- AuCu I: LDA (remark: doubtful) average electron speed at the Fermi level 11.07 10⁵ m/s
- Ag: PBE average electron speed at the Fermi level 14.10 10⁵ m/s